Simulation summary

At the PET-OMat-S (machine-learned potential) level, CuAgNi4 [Amm2, orthorhombic] shows a B0 of 159 GPa.

At the MACE-MPA-0 (machine-learned potential) level, Pd6CuCr [P4/mmm, tetragonal] (remark: not the ground state) shows a B0 of 148 GPa.

According to r2SCAN, AlCuPt2 [P2/m, monoclinic] has a DOS near EF (about ±0.2 eV) of 0.432 states/eV per atom and a mean Fermi speed of 5.309 10⁵ m/s.

At the PBEsol level, NiCuCo2Mo4 [Pmm2, orthorhombic] shows a mean atomic volume of 12.7 Å³ per atom.

At the MACE-MPA-0 (machine-learned potential) level, Ga2MgSr2As4 [C2/m, monoclinic] (shear strain of +1.5% between the [100] and [010] directions) shows an E_strained − E_unstrained of 0.331 meV/atom and a shear stress τ of 0.291 GPa.

According to LDA, Au2Ni [I4/mmm, tetragonal] has an optical reflectivity at a wavelength of 589 nm of 60.56 %, an index of refraction at 589 nm of 2.409, an optical extinction coefficient at a wavelength of 589 nm of 3.579, an index of refraction at 193 nm of 1.407 and an optical extinction coefficient at a wavelength of 193 nm of 1.723.

According to PET-OMAD-S (machine-learned potential), Al2SbBi [P-4m2] (on the lattice of Ga2SbBi) has a B0 of 51 GPa.

According to PET-OMat-S (machine-learned potential), Ta4RuFe3 [P4/mmm] has a formation energy from the elements of -0.20 eV per atom.

At the r2SCAN level, ZrCr2S4 [C2/m, monoclinic] (antiferromagnetic order between adjacent (010) planes) shows a DOS near EF (about ±0.4 eV) of 0.493 states/eV per atom, a highest spin magnetic moment among all atomic sites of 3.289 μB and an energy referenced to the state obtained from a ferromagnetic (FM) initial guess of 34.79 meV per Cr atom.

At the WC level, Ni3PtFe4 [C2/m, monoclinic] (remark: doubtful: it includes the strain energy of another functional's geometry) shows a formation energy from the elements of -0.11 eV per atom.

According to PBEsol, PdNiBa2O6 [R3, rhombohedral] has a mean atomic volume of 14.5 Å³ per atom.

At the r2SCAN level, InCu3Sb2 [Cmcm, orthorhombic] shows a calculated density of 8.019 g/cm^3, a mean NN distance of 2.613 Å, a unit-cell edge length a of 12.47 Å, a cell length b of 7.229 Å, a cell parameter along the c axis of 5.043 Å and a ⟨dNN⟩ (Cu site, 8-fold coordination) of 2.668 Å.

According to PBEsol, Ta2W6NbCo [Amm2] has a DOS near EF (about ±0.2 eV) of 0.588 states/eV per atom, a spin polarisation in the vicinity of the Fermi level of 8.89 % and a highest spin magnetic moment among all atomic sites of 1.396 μB.

According to PET-OMat-S+D3(BJ) (machine-learned potential), TaMnCoAl [F-43m] has a lowest q = 0 optical phonon frequency ν_opt (minus sign if imaginary) of 210.2 1/cm.

At the PBEsol level, trirutile V2WO6 shows a total magnetic moment per atom of 0.39 Bohr magnetons per atom.

At the LDA level, ordered ZrPdCuGa0.5Al0.25In0.25 [I-42m, tetragonal] shows a DOS near EF (about ±0.4 eV) of 0.419 states/eV per atom.